Calculated properties

Calculations on an O atom (bonded to 2 In, 1 Ga and 1 Zn; to 2 In and 1 Ga without the defect; 3.28 Å from the defect) at an O vacancy holding two H (charge +2; as one H on metal and a hydroxyl; the missing O was bonded to 3 Zn; nearest metals Zn at 1.8 Å, Zn at 2.2 Å, Zn at 2.5 Å, Zn at 3.2 Å and In at 3.7 Å) in amorphous phase of InGaZnO4 (270 K/ps quench) with r2SCAN (remark: such values missed their lab check; a learned potential made the glass) yield a C_Q(¹⁷O) of 3.07 MHz and an electric-field-gradient (EFG) asymmetry η of 0.80.